DFT results

Na3Sb (Pmm2) by DFT-PBE → DOS near E_F (about ±0.2 eV) 0.267 states/eV per atom, average Fermi velocity 6.471 10⁵ m/s